DFT results

According to r2SCAN+rVV10, titanium-doped HfO2, monoclinic P21/c polymorph, 6.25% cation-site doping (coherent with the (001) plane of the polar phase at 0% biaxial strain, in its own most stable orientation, one SQS supercell (Hf30Ti2O64)) has an effective coordination number of Ti of 5.9, a mean bond length of Ti of 2.016 Å, an effective coordination number of Hf of 6.8, a mean bond length of Hf of 2.124 Å, an effective coordination number of O of 3.4 and a mean bond length of O of 2.117 Å.